Computed values

PBEsol predicts that GdPt5 (P6/mmm) has a volume of 18 Å³ per atom. r2SCAN gives Li4GeCO6 (C2) (at 4 GPa) a volume of 9 Å³ per atom.